{"formula": "inward diffusion of N at the Al-terminated γ-TiAl(110) surface", "case": "indices of the four-atom cell, 1.5 N atoms/nm², from its most stable site on the surface to that up to 2.15 Å deep", "xc": "rev-vdW-DF2", "remark": "not checked against measurements", "overall activation barrier E_a (not ZPE-corrected) [eV]": 1.58, "zero-point energy (ZPE) contribution to the activation barrier [eV]": -0.02}
{"formula": "4H-SiC(0001), with one H on each top Si atom", "case": "etch step (*C)3Si• + F2(g) → (*C)3SiF + F(g) (the dangling bond taking F from F2), 0.98 nm² cell", "xc": "rev-vdW-DF2//r2SCAN+rVV10", "remark": "r2SCAN+rVV10 missed its lab check on barriers; no saddle was found; on the hexagonally stacked one of this polytype's two terraces; other bonds change too; semilocal DFT tends to lower or remove radicals' barriers", "overall activation barrier including desorption (largest uphill energy difference from any state to a later one) [eV]": 2.47}
{"formula": "hydroxylated wurtzite-structure ZnO(10-10) slab with 3.0 on-top OH, 3.0 bridging OH and 3.0 H2O per nm²", "case": "reaction O-H* + SiH2(NEt2)2 → O-SiH2(NEt2)* + HNEt2 (first ligand exchange), A = 1.34 nm² per surface cell", "xc": "r2SCAN+rVV10", "remark": "this method missed its lab check on barriers; a higher saddle may lie on the way; a lower path may exist; the path ends above the lowest product, and the step's own rise may be far lower", "overall barrier height, largest energy difference between any state and a later, higher one, counting desorption [eV]": 1.04}
{"formula": "bare tetragonal W2N(001), of the β-Mo2N type", "case": "etch step *W + *NH2 + HF(g) → *W-F + NH3(g) (HF turning NH2 into NH3; once the site has reacted with 2 HF), 1.46 nm² cell", "xc": "rev-vdW-DF2//r2SCAN+rVV10", "remark": "not checked against measurements; a better way to the gas may need less; a higher saddle may lie on the way; its electronic state is in doubt; the surface is metastable, as it has a lower form", "maximum energy climb along the path through desorption, from any state to a later one [eV]": 1.81}